Relaxed structures from a DFT study of Au on Mg's site in Mg3CdTe4 (P-43m)

They can include metastable forms and reference structures, such as a clean host or a free molecule. Learned potentials proposed many of the starting structures, and made any amorphous part.

A periodic cell (AuCd6Mg17Te24, charge +1), relaxed in r2SCAN+rVV10:
48
Lattice="6.4584 -6.4584 6.4584 6.4584 -6.4584 -6.4584 6.4584 12.9167 0" pbc="T T T"
Cd 12.875 6.494 -6.327
Te 8.088 1.685 -4.805
Te 11.285 4.764 -4.8
Te 8.142 -4.901 -4.583
Au 6.46 -3.232 -3.251
Mg 9.817 0.114 -3.322
Mg 9.562 6.342 -3.321
Mg 9.845 -6.607 -3.167
Mg 13.003 3.219 -3.236
Te 8.138 -1.585 -1.87
Te 11.236 8.043 -1.866
Te 14.581 -1.625 -1.665
Te 11.301 -11.245 -1.553
Te 8.178 -8.142 -1.573
Te 11.364 -4.906 -1.598
Te 4.747 1.682 -1.567
Te 11.341 1.667 -1.631
Te 8.042 4.779 -1.635
Cd 6.452 -6.441 -0.135
Mg 9.669 -3.267 -0.132
Mg 3.248 -3.195 -0.13
Cd 6.479 -0.02 -0.129
Mg 16.149 -3.237 -0.035
Cd 12.906 -0.043 -0.02
Mg 9.691 3.224 -0.016
Cd 6.482 6.487 -0.019
Cd 12.959 -6.513 0.133
Mg 16.171 3.191 0.157
Mg 3.21 3.26 0.16
Te 8.032 -4.781 1.534
Te 4.891 -1.683 1.534
Te 11.21 -1.672 1.565
Te 8.119 1.556 1.58
Te 11.267 4.899 1.568
Te 8.17 8.123 1.566
Te 14.466 1.625 1.66
Te 4.913 4.828 1.664
Te 11.232 -8.02 1.884
Mg 6.46 -3.233 3.247
Mg 12.833 -3.228 3.222
Mg 9.67 -0.063 3.247
Mg 6.526 3.168 3.227
Mg 12.85 3.284 3.218
Mg 9.715 6.512 3.24
Mg 9.534 -6.312 3.306
Te 11.267 1.615 4.796
Te 8.081 -1.682 4.907
Te 14.466 4.895 4.857

A periodic cell (AuCd6Mg17Te24, charge +1, atomic moments summing to 1.3 μB), relaxed in r2SCAN+rVV10:
48
Lattice="6.4584 -6.4584 6.4584 6.4584 -6.4584 -6.4584 6.4584 12.9167 0" pbc="T T T"
Cd 6.419 -6.415 -6.392
Te 8.096 1.632 -4.8
Te 11.284 4.827 -4.793
Te 8.178 -4.835 -4.744
Au 6.465 -3.251 -3.388
Mg 9.721 -0.02 -3.282
Mg 9.656 6.476 -3.275
Mg 9.77 -6.523 -3.177
Mg 12.924 3.203 -3.232
Te 4.83 -4.723 -1.711
Te 8.077 -1.733 -1.723
Te 11.28 -11.258 -1.599
Te 11.343 -4.882 -1.596
Te 14.572 -1.649 -1.641
Te 4.829 1.64 -1.628
Te 11.273 1.604 -1.643
Te 8.108 4.841 -1.648
Te 14.554 4.814 -1.629
Cd 6.465 -6.421 -0.065
Cd 6.455 -0.045 -0.061
Mg 9.715 -3.292 -0.017
Mg 3.197 -3.17 -0.008
Mg 16.153 -3.233 0.01
Cd 12.915 -0.027 -0.017
Mg 9.688 3.223 -0.021
Mg 16.108 3.201 0.034
Mg 3.281 3.255 0.025
Cd 6.473 6.472 -0.016
Cd 12.963 -6.516 0.07
Te 8.068 -4.813 1.612
Te 4.854 -1.651 1.613
Te 11.256 -1.65 1.61
Te 8.11 1.577 1.585
Te 14.489 1.646 1.646
Te 4.889 4.808 1.646
Te 11.267 4.878 1.579
Te 8.117 8.1 1.615
Te 11.213 -8.089 1.734
Mg 6.461 -3.233 3.245
Mg 12.911 -3.21 3.222
Mg 9.687 -0.022 3.237
Mg 6.507 3.177 3.229
Mg 12.867 3.273 3.225
Mg 9.694 6.475 3.239
Mg 9.61 -6.398 3.286
Te 11.273 1.635 4.819
Te 8.102 -1.665 4.855
Te 14.492 4.873 4.856

A periodic cell (AuCd6Mg17Te24, charge +3), relaxed in r2SCAN+rVV10 with forces of up to 0.16 eV/Å left:
48
Lattice="6.4584 -6.4584 6.4584 6.4584 -6.4584 -6.4584 6.4584 12.9167 0" pbc="T T T"
Te 8.315 -4.958 -5.035
Te 8.1 1.641 -4.814
Te 11.27 4.85 -4.688
Te 7.853 -2.379 -4.051
Mg 10.184 0.408 -3.586
Mg 6.564 3.322 -3.224
Mg 9.641 6.476 -3.16
Mg 9.7 -6.491 -3.062
Mg 13.027 -3.158 -3.144
Mg 12.932 3.287 -3.1
Au 5.557 -3.184 -3.032
Te 4.96 1.57 -1.776
Te 11.251 -11.222 -1.645
Te 11.311 -4.764 -1.649
Te 14.605 -1.586 -1.556
Te 8.092 4.841 -1.554
Te 8.111 -8.068 -1.508
Te 11.321 1.67 -1.505
Te 8.035 11.301 -1.494
Te 11.119 7.985 -1.348
Mg 3.342 3.232 -0.281
Cd 13.076 -6.389 -0.151
Cd 19.132 -0.037 -0.038
Mg 16.095 3.128 0.045
Mg 9.691 3.288 0.042
Cd 6.447 6.481 -0.003
Mg 16.177 -3.167 0.061
Cd 13.026 0.045 0.051
Cd 12.933 6.382 0.138
Mg 9.516 9.673 0.161
Mg 10.038 -3.535 0.398
Cd 6.089 0.362 0.424
Te 11.267 -7.967 1.513
Te 4.81 4.697 1.627
Te 8.1 -4.882 1.722
Te 4.75 -1.659 1.708
Te 11.353 -1.556 1.673
Te 8.136 1.68 1.685
Te 11.259 4.816 1.727
Te 14.536 1.681 1.76
Te 7.967 8.055 1.762
Mg 6.463 -3.227 3.238
Mg 9.739 0.051 3.244
Mg 12.879 3.252 3.334
Mg 9.674 6.478 3.254
Mg 9.637 -6.539 3.367
Te 8.128 -1.625 4.713
Te 11.252 1.652 4.905

A periodic cell (AuCd6Mg17Te24, charge +3, atomic moments summing to 1.2 μB), relaxed in r2SCAN+rVV10 with forces of up to 0.22 eV/Å left:
48
Lattice="6.4584 -6.4584 6.4584 6.4584 -6.4584 -6.4584 6.4584 12.9167 0" pbc="T T T"
Te 8.356 -5.051 -5.056
Te 8.061 1.654 -4.807
Te 11.196 4.814 -4.709
Mg 10.064 0.308 -3.587
Au 5.496 -3.106 -3.169
Mg 12.881 3.249 -3.158
Mg 6.551 3.337 -3.192
Mg 9.582 6.5 -3.24
Mg 9.82 -6.621 -3.137
Te 8.098 -3.07 -3.144
Te 11.366 -4.821 -1.695
Te 4.928 1.599 -1.747
Te 11.217 -11.169 -1.619
Te 8.037 -8.032 -1.63
Te 14.618 -1.548 -1.572
Te 11.275 1.626 -1.561
Te 8.12 4.867 -1.563
Te 1.559 -1.511 -1.501
Te 11.103 8.021 -1.457
Mg 3.417 3.277 -0.166
Cd 13.013 -6.447 -0.026
Mg 16.138 -3.205 0.021
Cd 12.979 0.041 0.032
Cd 19.024 -0.048 -0.024
Mg 16.005 3.232 -0.001
Mg 9.727 3.295 0.023
Cd 6.502 6.523 0.006
Cd 12.909 6.435 0.054
Mg 9.555 9.751 0.085
Mg 10.095 -3.579 0.359
Cd 6.147 0.402 0.411
Te 11.083 -7.876 1.478
Te 8.04 -4.786 1.635
Te 4.895 -1.714 1.636
Te 4.927 4.749 1.627
Te 11.336 -1.576 1.675
Te 8.202 1.671 1.694
Te 14.481 1.722 1.706
Te 11.276 4.867 1.69
Te 8.036 8.135 1.711
Mg 9.688 6.524 3.232
Mg 9.564 -6.415 3.302
Mg 6.509 -3.216 3.315
Mg 9.74 0.011 3.301
Mg 6.624 3.299 3.303
Mg 12.878 3.305 3.324
Te 8.141 -1.631 4.854
Te 11.282 1.663 4.889

A periodic cell (AuCd6Mg17Te24, charge -1), relaxed in r2SCAN+rVV10:
48
Lattice="6.4584 -6.4584 6.4584 6.4584 -6.4584 -6.4584 6.4584 12.9167 0" pbc="T T T"
Te 8.099 -4.805 -4.831
Te 11.281 -1.612 -4.841
Te 8.093 1.64 -4.847
Te 11.301 4.839 -4.843
Mg 9.667 -6.43 -3.259
Au 6.489 -3.235 -3.239
Mg 12.902 -3.211 -3.237
Mg 9.662 -0.004 -3.22
Mg 6.471 3.229 -3.235
Mg 12.932 3.25 -3.239
Mg 9.736 6.492 -3.223
Te 4.85 -4.798 -1.658
Te 1.66 -1.636 -1.652
Te 8.091 -1.63 -1.653
Te 8.116 4.834 -1.652
Te 8.102 -8.083 -1.636
Te 11.266 -4.796 -1.646
Te 14.555 -1.625 -1.64
Te 4.834 1.648 -1.638
Te 11.289 1.646 -1.647
Mg 9.725 -9.647 0.011
Cd 12.859 -6.467 0.002
Cd 6.438 -6.418 -0.039
Mg 3.275 -3.235 -0.027
Mg 9.655 -3.195 -0.018
Mg 16.156 -3.219 0
Cd 0.064 0.028 -0.001
Cd 6.489 -0.021 -0.034
Cd 12.919 0.014 0.001
Mg 3.213 3.221 0
Mg 9.697 3.237 0
Cd 6.476 6.463 -0.012
Te 11.309 -8.101 1.646
Te 8.095 -4.819 1.631
Te 4.831 -1.62 1.633
Te 11.288 -1.624 1.634
Te 14.57 1.64 1.621
Te 8.09 1.654 1.633
Te 11.294 4.831 1.633
Te 8.106 8.105 1.623
Mg 9.726 -6.464 3.195
Mg 6.464 -3.22 3.222
Mg 9.684 0.013 3.223
Mg 12.941 3.24 3.216
Mg 9.7 6.471 3.226
Te 4.834 -4.82 4.824
Te 8.092 -1.613 4.82
Te 11.294 1.645 4.814

A periodic cell (AuCd6Mg17Te24, atomic moments summing to 0.6 μB), relaxed in r2SCAN+rVV10:
48
Lattice="6.4584 -6.4584 6.4584 6.4584 -6.4584 -6.4584 6.4584 12.9167 0" pbc="T T T"
Cd 6.477 -6.42 -6.386
Te 11.325 -1.607 -4.814
Te 8.095 1.681 -4.828
Te 11.3 4.803 -4.825
Te 8.135 -4.852 -4.704
Au 6.474 -3.223 -3.255
Mg 9.747 0.078 -3.271
Mg 9.648 6.406 -3.271
Mg 9.774 -6.523 -3.215
Mg 12.979 3.242 -3.238
Te 8.114 -1.586 -1.772
Te 11.272 8.076 -1.772
Te 14.573 -1.615 -1.661
Te 11.309 -11.255 -1.593
Te 8.159 -8.114 -1.604
Te 11.325 -4.85 -1.622
Te 4.776 1.681 -1.607
Te 11.324 1.673 -1.637
Te 8.073 4.806 -1.646
Cd 6.457 -6.428 -0.098
Mg 3.266 -3.217 -0.092
Mg 9.66 -3.22 -0.096
Cd 6.477 -0.003 -0.093
Mg 16.158 -3.218 -0.026
Cd 12.917 -0.007 -0.015
Mg 9.695 3.24 -0.005
Cd 6.483 6.483 -0.015
Mg 9.731 -9.69 0.09
Cd 12.919 -6.48 0.077
Mg 3.207 3.256 0.087
Te 8.065 -4.785 1.571
Te 4.868 -1.652 1.568
Te 11.241 -1.638 1.588
Te 8.102 1.612 1.602
Te 14.528 1.631 1.641
Te 11.289 4.875 1.596
Te 8.145 8.12 1.594
Te 11.263 -8.045 1.768
Mg 6.466 -3.218 3.228
Mg 12.869 -3.218 3.214
Mg 9.674 -0.018 3.231
Mg 6.486 3.215 3.221
Mg 12.901 3.265 3.213
Mg 9.719 6.5 3.231
Mg 9.618 -6.373 3.25
Te 8.064 -8.052 4.83
Te 11.282 1.634 4.8
Te 8.083 -1.64 4.863

A periodic cell (AuCd6Mg17Te24, charge +2, atomic moments summing to 1.9 μB), relaxed in r2SCAN+rVV10:
48
Lattice="6.4584 -6.4584 6.4584 6.4584 -6.4584 -6.4584 6.4584 12.9167 0" pbc="T T T"
Te 8.051 -4.789 -4.779
Te 11.332 -1.654 -4.807
Te 8.082 1.643 -4.802
Te 11.295 4.814 -4.799
Mg 9.73 0.012 -3.296
Mg 9.65 6.443 -3.288
Mg 9.705 -6.486 -3.18
Au 6.458 -3.228 -3.216
Mg 12.935 3.193 -3.237
Te 4.86 -4.796 -1.676
Te 8.064 -1.667 -1.678
Te 11.308 -4.86 -1.623
Te 14.573 -1.648 -1.634
Te 4.813 1.648 -1.617
Te 11.285 1.608 -1.643
Te 8.101 4.833 -1.645
Te 14.561 4.802 -1.623
Cd 6.499 -6.489 0.007
Cd 12.999 -6.458 -0.005
Mg 9.719 -3.286 0.005
Mg 3.204 -3.176 0.004
Mg 16.152 -3.236 0.007
Cd 6.42 0.016 0.01
Cd 12.929 -0.02 -0.023
Cd 19.298 -0.01 -0.005
Mg 9.691 3.221 -0.036
Mg 16.128 3.165 0.013
Mg 3.252 3.29 0.011
Cd 6.463 6.463 -0.023
Te 8.097 -4.837 1.623
Te 4.82 -1.627 1.63
Te 11.27 -1.634 1.605
Te 8.124 1.6 1.598
Te 11.254 4.848 1.595
Te 8.114 8.086 1.602
Te 11.321 -8.124 1.678
Te 14.505 1.649 1.654
Mg 6.462 -3.232 3.224
Mg 12.9 -3.204 3.226
Mg 9.707 -0.007 3.226
Mg 6.507 3.19 3.23
Mg 12.867 3.259 3.23
Mg 9.677 6.46 3.225
Mg 9.67 -6.435 3.278
Te 8.069 -8.065 4.835
Te 4.822 -4.814 4.819
Te 8.101 -1.649 4.816
Te 11.275 1.634 4.828

A periodic cell (AuCd12Mg35Te48, charge +1, atomic moments summing to 1.3 μB), relaxed in r2SCAN+rVV10:
96
Lattice="6.4584 12.9167 6.4584 6.4584 6.4584 -12.9167 -6.4584 12.9167 -6.4584" pbc="T T T"
Te 1.643 21.024 -17.633
Mg 3.282 19.331 -16.08
Te 4.803 27.441 -14.555
Te 1.629 17.72 -14.538
Cd 6.422 6.502 -12.873
Mg 3.236 16.136 -12.907
Cd 0.02 19.412 -12.937
Mg 3.267 22.542 -12.915
Te 4.763 11.273 -11.288
Te 8.101 14.547 -11.258
Te 1.593 14.576 -11.287
Te 4.835 17.737 -11.288
Te -1.656 17.778 -11.317
Te 1.638 21.006 -11.268
Te 4.82 24.191 -11.304
Au 6.423 9.781 -9.817
Mg 3.167 12.951 -9.685
Mg -0.035 16.181 -9.692
Mg 6.465 16.162 -9.684
Mg 3.232 19.355 -9.69
Mg 6.449 22.6 -9.704
Mg 3.219 25.807 -9.703
Mg 6.457 29.047 -9.689
Te 4.888 8.164 -8.171
Te 8.086 11.156 -8.129
Te 1.602 11.298 -8.108
Te 4.824 14.541 -8.123
Te -1.664 14.563 -8.079
Te 1.629 17.736 -8.092
Te 8.098 17.758 -8.093
Te 4.808 21.016 -8.109
Te 11.284 21.041 -8.08
Te 1.62 24.192 -8.1
Te 8.061 24.216 -8.11
Te 4.796 27.467 -8.116
Mg -3.239 9.692 -6.453
Mg 3.224 9.74 -6.493
Cd 6.43 12.872 -6.515
Mg 3.236 16.144 -6.467
Mg 9.677 16.136 -6.478
Cd 0.028 19.402 -6.453
Cd 6.437 19.386 -6.478
Mg 3.218 22.606 -6.463
Mg 9.622 22.6 -6.492
Cd 6.43 25.848 -6.468
Cd -0.012 12.943 -6.448
Mg -3.22 16.185 -6.431
Te 1.657 8.087 -4.87
Te 8.089 14.499 -4.878
Te -1.622 11.273 -4.825
Te 4.826 11.274 -4.833
Te 1.655 14.545 -4.832
Te -1.599 17.741 -4.819
Te 4.828 17.737 -4.838
Te 11.276 17.728 -4.828
Te 1.639 21.027 -4.798
Te 8.063 21.029 -4.831
Te 4.8 24.214 -4.829
Mg 6.477 16.133 -3.273
Mg 9.687 19.401 -3.285
Mg 3.221 6.471 -3.225
Mg 0.026 9.67 -3.236
Mg 6.451 9.679 -3.226
Mg 3.24 12.916 -3.226
Mg 0.029 16.135 -3.228
Mg -3.231 19.333 -3.25
Mg 3.23 19.364 -3.235
Mg -0.011 22.611 -3.203
Mg 6.423 22.617 -3.237
Mg 3.209 25.841 -3.229
Te 4.846 14.558 -1.657
Te 8.101 17.763 -1.675
Te 1.631 4.82 -1.618
Te -1.623 8.077 -1.626
Te 4.82 8.088 -1.626
Te 1.655 11.264 -1.637
Te -1.577 14.524 -1.625
Te 1.644 17.736 -1.635
Te 4.801 21.021 -1.644
Te 1.611 24.237 -1.592
Cd 0.023 6.466 0.019
Mg 3.243 9.688 0.014
Cd 0.057 12.904 0.027
Cd 6.457 12.919 -0.004
Mg 3.251 16.147 -0.013
Mg 9.673 16.156 -0.028
Cd 0.01 19.374 -0.003
Cd 6.446 19.379 -0.032
Te 4.832 11.288 1.646
Te 1.667 14.566 1.644
Te 8.093 14.563 1.623
Te 4.834 17.75 1.623
Te 1.641 21.006 1.637
Mg 3.246 12.925 3.239
Mg 6.461 16.154 3.215
Mg 3.233 19.367 3.228

A periodic cell (AuCd12Mg35Te48, charge -1), relaxed in r2SCAN+rVV10:
96
Lattice="6.4584 12.9167 6.4584 6.4584 6.4584 -12.9167 -6.4584 12.9167 -6.4584" pbc="T T T"
Te 1.629 21.024 -17.726
Mg 3.198 19.389 -16.17
Mg 3.233 12.916 -16.138
Mg 0.003 16.16 -16.146
Te 4.813 21.008 -14.556
Te 1.635 17.741 -14.544
Cd -0.035 19.409 -12.954
Mg 3.262 9.705 -12.894
Cd 0.012 12.922 -12.919
Cd 6.421 12.884 -12.887
Mg 3.228 16.142 -12.924
Mg -3.223 16.153 -12.914
Cd 6.448 19.382 -12.924
Mg 3.196 22.624 -12.943
Cd 6.45 25.841 -12.916
Te 4.841 11.255 -11.266
Te 1.643 14.549 -11.277
Te -1.625 17.738 -11.279
Te 4.827 17.734 -11.281
Te 1.637 21.002 -11.287
Te 4.824 24.191 -11.286
Mg 3.263 6.474 -9.666
Mg 0.017 9.689 -9.688
Au 6.47 9.678 -9.692
Mg -3.225 12.913 -9.683
Mg 3.265 12.885 -9.713
Mg 9.657 12.889 -9.667
Mg 0.002 16.14 -9.692
Mg 6.458 16.127 -9.689
Mg 3.225 19.372 -9.696
Mg 9.692 19.37 -9.681
Mg 6.46 22.607 -9.688
Mg 3.232 25.834 -9.696
Te 4.836 8.113 -8.119
Te 1.646 11.283 -8.093
Te 8.079 11.261 -8.113
Te 4.821 14.546 -8.091
Te -1.632 14.553 -8.097
Te 1.635 17.74 -8.092
Te 8.089 17.732 -8.093
Te 4.823 21.006 -8.096
Te 1.635 24.197 -8.099
Te 8.096 24.191 -8.094
Te 4.824 27.469 -8.096
Cd 0.012 6.464 -6.456
Mg -3.227 9.693 -6.458
Mg 3.261 9.662 -6.485
Cd 0.001 12.91 -6.467
Cd 6.496 12.889 -6.491
Mg 3.232 16.138 -6.464
Mg 9.693 16.143 -6.451
Cd -0.01 19.37 -6.457
Cd 6.47 19.382 -6.453
Mg 3.233 22.605 -6.461
Cd -6.421 12.947 -6.429
Mg -3.258 16.121 -6.441
Te 1.642 8.097 -4.82
Te -1.63 11.281 -4.823
Te 4.825 11.287 -4.833
Te 1.633 14.553 -4.822
Te 8.091 14.557 -4.816
Te -1.643 17.739 -4.827
Te 4.822 17.741 -4.826
Te 11.286 17.741 -4.831
Te 1.638 21.008 -4.828
Te 8.105 21.007 -4.821
Te 4.829 24.198 -4.827
Mg 0.002 3.229 -3.214
Mg 3.228 6.447 -3.232
Mg 0.001 9.685 -3.233
Mg 6.458 9.686 -3.25
Mg 3.231 12.907 -3.239
Mg -0.015 16.143 -3.232
Mg 6.461 16.148 -3.227
Mg 3.231 19.373 -3.227
Mg 0.004 22.602 -3.229
Te 1.635 4.828 -1.632
Te -1.631 8.099 -1.642
Te 4.825 8.097 -1.643
Te 1.636 11.283 -1.632
Te 4.818 14.55 -1.637
Te 1.631 17.739 -1.635
Te 8.093 17.738 -1.636
Te -1.638 21.013 -1.645
Te 4.826 21.012 -1.638
Te 1.636 24.192 -1.642
Mg 3.224 9.678 0.002
Cd 6.463 12.92 -0.001
Mg 3.229 16.148 0.003
Te 1.637 8.087 1.63
Te 4.827 11.28 1.629
Te 1.638 14.548 1.636
Te 8.096 14.553 1.636
Te 4.828 17.741 1.634
Te 1.639 21.009 1.638
Te 4.823 14.544 4.822

A periodic cell (AuCd12Mg35Te48, atomic moments summing to 0.6 μB), relaxed in r2SCAN+rVV10:
96
Lattice="6.4584 12.9167 6.4584 6.4584 6.4584 -12.9167 -6.4584 12.9167 -6.4584" pbc="T T T"
Cd 0.025 19.388 -19.302
Te 1.645 20.977 -17.608
Mg 3.23 12.891 -16.117
Mg 3.266 19.324 -16.079
Te 4.829 14.526 -14.524
Te 1.629 17.706 -14.528
Cd -0.027 19.397 -12.971
Mg 3.202 22.625 -12.972
Cd 0.004 12.902 -12.906
Mg 3.229 16.129 -12.891
Cd 6.46 25.826 -12.911
Mg 3.256 9.682 -12.828
Cd 6.44 12.888 -12.846
Te 1.608 14.558 -11.26
Te 4.823 17.743 -11.278
Te -1.651 17.761 -11.294
Te 1.614 21.023 -11.33
Te 8.109 21.008 -11.257
Te 4.814 24.182 -11.294
Te 8.097 27.443 -11.256
Te 4.812 11.297 -11.169
Au 6.459 9.688 -9.697
Mg -3.227 12.912 -9.673
Mg -0.03 16.16 -9.677
Mg 6.459 16.153 -9.684
Mg 3.209 19.394 -9.719
Mg 9.709 19.387 -9.652
Mg 6.465 22.61 -9.676
Mg 3.23 25.819 -9.692
Mg 6.457 29.041 -9.676
Mg 3.19 12.948 -9.637
Te 4.821 8.06 -8.214
Te 8.103 11.295 -8.199
Te 1.613 11.272 -8.077
Te -1.659 14.556 -8.058
Te 4.819 14.574 -8.082
Te 1.637 17.749 -8.106
Te 8.096 17.74 -8.087
Te 4.809 21.009 -8.107
Te 1.626 24.192 -8.099
Te 4.82 27.446 -8.086
Te 11.3 21.013 -8.027
Te 8.113 24.172 -8.049
Mg 3.26 9.657 -6.515
Cd 6.473 12.888 -6.519
Mg 9.687 16.127 -6.47
Mg 3.218 16.157 -6.452
Cd 0.007 19.382 -6.466
Cd 6.441 19.372 -6.471
Mg 3.225 22.602 -6.461
Mg 3.226 29.045 -6.452
Mg -3.231 9.67 -6.43
Cd -0.01 12.909 -6.436
Mg -3.261 16.13 -6.383
Te 4.838 11.263 -4.871
Te 1.663 8.075 -4.836
Te -1.624 11.255 -4.799
Te 1.636 14.548 -4.819
Te 8.091 14.522 -4.843
Te -1.612 17.743 -4.827
Te 4.819 17.741 -4.818
Te 11.281 17.703 -4.827
Te 1.637 21.012 -4.815
Te 8.067 20.99 -4.814
Te 4.816 24.19 -4.815
Mg 3.241 12.891 -3.256
Mg 9.65 19.314 -3.261
Mg -3.196 19.408 -3.266
Mg -0.001 3.217 -3.196
Mg 3.214 6.438 -3.198
Mg 0.02 9.654 -3.216
Mg 6.455 9.682 -3.248
Mg 0.004 16.142 -3.222
Mg 6.447 16.117 -3.243
Mg 3.224 19.369 -3.22
Mg 0.016 22.621 -3.216
Mg 6.444 22.593 -3.217
Te 1.617 4.806 -1.58
Te 4.822 8.098 -1.639
Te 1.638 11.284 -1.639
Te -1.618 14.55 -1.621
Te 4.814 14.531 -1.641
Te 1.639 17.73 -1.625
Te 8.073 17.704 -1.63
Te -1.615 21.013 -1.639
Te 4.814 20.997 -1.618
Te 1.646 24.209 -1.597
Mg 3.238 9.7 -0.001
Cd 0.015 12.92 0.016
Cd 6.462 12.914 0.002
Mg 3.236 16.134 0.008
Cd 6.455 19.357 0.01
Te 1.64 8.116 1.63
Te 4.829 11.289 1.648
Te 8.09 14.544 1.653
Te 4.828 17.723 1.655

A periodic cell (AuCd12Mg35Te48, charge +2, atomic moments summing to 1.9 μB), relaxed in r2SCAN+rVV10:
96
Lattice="6.4584 12.9167 6.4584 6.4584 6.4584 -12.9167 -6.4584 12.9167 -6.4584" pbc="T T T"
Te 1.586 21.049 -17.709
Mg 3.229 19.37 -16.104
Te 1.623 17.727 -14.555
Te 4.833 14.517 -14.526
Te 4.813 27.449 -14.543
Mg 3.236 16.137 -12.907
Cd 0.035 19.373 -12.922
Mg 3.243 22.565 -12.921
Te 1.643 14.527 -11.279
Te 4.826 17.742 -11.287
Te -1.64 17.757 -11.313
Te 1.626 21.014 -11.294
Te 8.096 21.018 -11.276
Te 4.812 24.199 -11.306
Te 8.089 27.459 -11.267
Te 4.879 11.239 -11.228
Au 6.463 9.674 -9.665
Mg -3.246 12.93 -9.684
Mg -0.006 16.148 -9.686
Mg 6.464 16.164 -9.688
Mg 3.235 19.375 -9.687
Mg 0.011 22.614 -9.681
Mg 6.458 22.611 -9.684
Mg 3.23 25.82 -9.688
Mg 6.451 29.041 -9.687
Mg 3.218 12.926 -9.638
Te 4.841 8.13 -8.13
Te 1.609 11.287 -8.1
Te 8.054 11.259 -8.139
Te -1.659 14.555 -8.074
Te 4.833 14.559 -8.097
Te 1.635 17.74 -8.098
Te 8.094 17.75 -8.086
Te 4.817 21.02 -8.096
Te 11.282 21.023 -8.09
Te 1.635 24.204 -8.092
Te 8.106 24.205 -8.064
Te 4.821 27.458 -8.098
Mg 3.21 9.743 -6.46
Cd 6.421 12.928 -6.455
Mg 9.678 16.14 -6.473
Cd 0.025 19.405 -6.467
Cd 6.433 19.367 -6.471
Cd 12.856 19.378 -6.456
Mg 3.229 22.618 -6.457
Cd 6.443 25.828 -6.454
Cd -0.012 12.937 -6.44
Mg -3.217 16.193 -6.449
Mg 3.224 16.157 -6.447
Mg 9.67 22.562 -6.448
Te 1.646 8.095 -4.851
Te -1.656 11.295 -4.821
Te 4.835 11.278 -4.829
Te 8.097 14.529 -4.841
Te 1.641 14.55 -4.823
Te -1.607 17.738 -4.823
Te 4.819 17.747 -4.814
Te 11.277 17.733 -4.814
Te 1.643 21.028 -4.811
Te 8.067 21.017 -4.813
Te 4.807 24.215 -4.814
Mg -3.198 19.381 -3.277
Mg 9.658 19.371 -3.272
Mg 3.24 6.479 -3.237
Mg 0 9.685 -3.229
Mg 3.237 12.93 -3.224
Mg 6.458 16.147 -3.236
Mg 0.027 16.15 -3.219
Mg 3.223 19.383 -3.219
Mg -0.001 22.612 -3.218
Mg 6.42 22.613 -3.226
Te 1.638 4.817 -1.641
Te 4.833 8.098 -1.64
Te 1.64 11.281 -1.642
Te -1.626 14.553 -1.646
Te 4.831 14.561 -1.63
Te 1.641 17.744 -1.626
Te 8.099 17.756 -1.631
Te 4.807 21.022 -1.627
Te 1.625 24.226 -1.596
Cd 0.065 6.46 0.002
Mg 3.249 9.701 -0.01
Cd 0.017 12.912 0.011
Cd 6.465 12.925 -0.007
Mg 9.683 16.135 -0.014
Mg 3.233 16.153 0.005
Cd 0.011 19.371 0.001
Cd 6.441 19.385 -0.008
Mg 3.212 22.599 0.015
Te 1.646 8.098 1.644
Te 4.835 11.287 1.637
Te 8.09 14.559 1.631
Te 4.83 17.748 1.633
Mg 3.225 12.913 3.22
Mg 6.455 16.149 3.21
Mg 3.232 19.362 3.231

A periodic cell (AuCd6Mg17Te24, charge +3), relaxed in HSE06:
48
Lattice="6.4584 -6.4584 6.4584 6.4584 -6.4584 -6.4584 6.4584 12.9167 0" pbc="T T T"
Te 8.318 -4.928 -5.023
Te 11.25 -1.755 -4.816
Te 8.1 1.653 -4.817
Te 11.271 4.852 -4.691
Te 7.8 -2.378 -4.1
Mg 10.169 0.412 -3.582
Mg 13.018 -3.156 -3.153
Mg 6.554 3.317 -3.223
Mg 9.631 6.47 -3.159
Mg 9.714 -6.491 -3.063
Mg 12.926 3.285 -3.101
Au 5.541 -3.206 -3.027
Te 4.96 1.569 -1.763
Te 11.254 -11.224 -1.645
Te 11.323 -4.772 -1.641
Te 14.6 -1.592 -1.562
Te 8.081 4.838 -1.554
Te 8.117 -8.069 -1.513
Te 11.318 1.672 -1.505
Te 8.039 11.307 -1.499
Te 11.1 7.976 -1.346
Mg 3.357 3.238 -0.274
Cd 13.098 -6.382 -0.15
Cd 13.019 0.041 0.046
Cd 19.136 -0.044 -0.041
Mg 16.104 3.133 0.045
Mg 9.688 3.29 0.044
Cd 6.447 6.481 0.006
Mg 16.182 -3.165 0.057
Cd 12.933 6.38 0.131
Mg 9.514 9.675 0.16
Mg 10.043 -3.541 0.4
Cd 6.105 0.36 0.42
Te 11.306 -7.974 1.531
Te 8.099 -4.879 1.72
Te 4.756 -1.653 1.702
Te 11.349 -1.561 1.675
Te 8.137 1.678 1.69
Te 14.535 1.677 1.748
Te 11.264 4.815 1.725
Te 7.968 8.062 1.765
Mg 6.462 -3.224 3.241
Mg 9.742 0.047 3.251
Mg 12.885 3.249 3.33
Mg 9.673 6.476 3.253
Mg 9.638 -6.526 3.365
Te 8.134 -1.632 4.724
Te 11.258 1.651 4.904
